First-principles data

We ran PW91 on BaCaTi2O6 [P4/mmm] (+2% uniaxial strain along [001]) and found that its m$_{e}$* is 0.55 m_e.
We ran GGA-PBE on K$_{6}$ZnSe$_{4}$ [No. 186] (+0.75% (0001) biaxial strain) and found that its m$_{e}$* is 0.28 m_e.